We ran r2SCAN meta-GGA on Li₂AlGaO₄ (space group Pc) and found that its energy of mixing from LiGaO2 and LiAlO2 in the Pna21 structure is 2.581 meV/atom.